Computed values

Within HISS, Ni4Sc5Mg(110) in P4/mmm, tetragonal (4.5 Å thick film) is found to have a vacuum work function of 3.16 eV.